1. F in the asymmetric 52.2° Σ75 GB with boundary planes (3 -4 0) and (2 -11 10) in CsCl-structure NiAl, lowest arrangement found, 3.25 solute atoms per nm²: r²SCAN (remark: not checked against measurements; the solute changed the boundary's structure; counted from an added atom in the bulk, though it's lower there on a host's site; a lower structure may exist) segregation energy from an interstitial site in bulk NiAl (negative if bound) (mean per solute atom) -3.49 eV